Computed values

At the HSE06 level, YIrO4 [P21/c] shows a sizes of the largest moments within atomic spheres (Ir) of 0.83 μB and a sizes of the largest moments within atomic spheres (O) of 0.31 μB.
According to HSE06, ordered Li$_2$Ge$_{0.5}$Si$_{0.5}$VO$_5$ [P$\bar{4}$m2] has a sizes of the largest moments within atomic spheres (V) of 0.71 μB.
According to HSE06, Yb$_2$Pt(BO$_3$)$_2$ [P$\bar{1}$] has a sizes of the largest moments within atomic spheres (Yb) of 0.98 μB.